DFT results

* gaseous tricarbonyl(nitrosyl)cobalt (Co(CO)3(NO)), N atom (bonded to O and Co), free gas-phase molecule: r2SCAN+rVV10 bond length N-O 1.15 Å, bond length N-Co 1.64 Å
* monoclinic O<sub>2</sub>Zr, Cl-N pair (ClO–NO), defect charge +3, O site with CN = 3, C1 point symmetry: DFT (r2SCAN) bond length N-O (at the defect) 1.384 Å, net spin moment 1 μB
* baddeleyite-type HfO<sub>2</sub>, Sn-N pair (Sn<sub>Hf</sub>–N<sub>i</sub>), defect charge 0, O site with CN = 3, C1 point symmetry: DFT (r2SCAN) bond length N-O (at the defect) 1.332 Å, net spin moment 1 μB
* β-Ga<sub>2</sub>O<sub>3</sub>, N interstitial defect (N<sub>i</sub>), q = -1, 3-coordinate O site, point group Cs: PBEsol at r2SCAN's lattice bond length N-O (at the defect) 1.418 Å